DFT results

We ran DFT-LDA on a neutral tellurium-on-lead antisite (site 2 of 3) in MgPb3Se2Te2 (R3m) (supercell size: 32 atoms, reference: pure elements) (remark: doubtful: it includes the strain energy of another functional's geometry) and found that its energy of formation is 1.99 eV.

When the neutral platinum vacancy in CrPt2 (Fmmm) (36-site supercell, μ_Cr at the Cr-rich limit) is calculated with DFT (PBEsol) (remark: doubtful: it relaxed to a cell whose proportions differ from the given one's by over 8%), the energy of formation is 2.03 eV.